* bare W(110), ordered monolayer of the phosphonic acid C6H7O3P (R-PO(OH)2 → RPO3* + H2, R = phenyl): r2SCAN+rVV10 on rev-vdW-DF2 geometries (remark: this kind of calculation missed its lab check) molecular areal density of lowest energy per molecule (candidates 3.54, 4.04 and 4.72) 4.72 molecules/nm²
* bare Mo(110) substrate, ordered monolayer of the amine C18H39N (R-NH2 → RNH2*, R = octadecyl): r2SCAN+rVV10 on rev-vdW-DF2 geometries (remark: this kind of calculation missed its lab check) molecular areal density of lowest energy per molecule (candidates 3.58, 4.09 and 4.77) 3.58 molecules/nm²
* bare Ru(0001) substrate, ordered monolayer of the sulfonic acid C18H38O3S (R-SO3H → RSO3* + ½ H2, R = octadecyl): rev-vdW-DF2 (remark: this kind of calculation missed its lab check) molecular areal density of lowest energy per molecule (candidates 3.17, 3.97 and 4.54) 4.54 molecules/nm²
* pristine Cu2O(111), ordered monolayer of the phosphonic acid C11H25O4P (R-PO(OH)2 → RPO3H* + H*, R = 11-hydroxyundecyl, H* on a surface anion): rev-vdW-DF2 (remark: this kind of calculation missed its lab check; a non-stoichiometric surface may be more stable; at one density or more, not every molecule is bonded to the surface; at one density or more, protons moved, so the layer isn't quite the equation's product; at one density or more, includes a rearrangement of the surface) preferred areal density based on per-molecule energy (3.23 versus 4.84) 3.23 molecules/nm²
* bare TiN(100), ordered monolayer of the carboxylic acid C11H5F17O2 (R-COOH → RCOO* + ½ H2, R = 1H,1H,2H,2H-perfluorodecyl): r2SCAN+rVV10 on rev-vdW-DF2 geometries (remark: this kind of calculation missed its lab check) molecular areal density of lowest energy per molecule (candidates 2.8, 3.2 and 3.74) 3.74 molecules/nm²
* bare Cu(111) substrate, ordered monolayer of the carboxylic acid C19H38O2 (R-COOH → RCOO* + ½ H2, R = octadecyl): optB88-vdW on rev-vdW-DF2 geometries (remark: this kind of calculation missed its lab check) molecular areal density of lowest energy per molecule (candidates 3.64, 4.55 and 5.21) 5.21 molecules/nm²
* bare Ag(111) substrate, ordered monolayer of the phosphonic acid C8H19O3P (R-PO(OH)2 → RPO3H* + ½ H2, R = octyl): BEEF-vdW on rev-vdW-DF2 geometries (remark: this kind of calculation missed its lab check) molecular areal density of lowest energy per molecule (candidates 3.47, 3.97 and 4.63) 3.97 molecules/nm²
* (001) face of bare monoclinic HfO2, ordered monolayer of the thiol C12H23F3S (R-SH → RS* + H*, R = 12,12,12-trifluorododecyl, H* on a surface anion): r2SCAN+rVV10 on rev-vdW-DF2 geometries (remark: this kind of calculation missed its lab check; at one density or more, includes a rearrangement of the surface) preferred areal density based on per-molecule energy (2.53 versus 3.79) 2.53 molecules/nm²